Calculated properties

## NbAl3 (niobium trialuminide) (I4/mmm), vacancy-mediated migration of Rh, occupying the Al lattice site, associated with a missing Al atom
r²SCAN results
remark: not checked against measurements
binding energy of the solute–vacancy pair (positive values mean binding): -0.22 eV

## HfB2 (hafnium diboride) (P6/mmm), K substituting for Hf (K_Hf)
r²SCAN results
remark: not checked against measurements; may not be converged with the cell's size
solution energy of K relative to bulk K and bulk Hf: 7.26 eV